Calculated properties

Compound; Symmetry; System; Theory; Remark; Result
Al₂AsP; No. 123; -; PBEsol; -; highest zone-centre vibration of the computed cell 281.8 cm⁻¹
bismuth orthotantalate; No. 2; substitutional zirconium impurity at the bismuth site (ZrBi) (site 2 of 2), 1 out of 4; r²SCAN-L; doubtful: it includes the strain energy of another functional's geometry; substitution energy -3.90 eV
Ca5Sn3H; Fmmm; neutral Ca vacancy (4-fold site), 36-atom cell, from the pure elements; HSE06; doubtful: it includes the strain energy of another functional's geometry; formation energy 2.73 eV
Zr₂Ru₃PdSi₃; No. 38; (0 1 0)-oriented surface, 5.4 Å thick film; r2SCAN; -; surface energy 2.42 J/m²